Simulation summary

Cr₂V in Fd-3m, cubic by SevenNet-l3i5 (machine-learned potential) (remark: without LO-TO splitting) → top zone-centre optical mode 382 cm^-1
Ni4MgSb in C2/m, on the lattice of Ni4ZnSb by r²SCAN (remark: without LO-TO splitting) → top zone-centre optical mode 398 cm^-1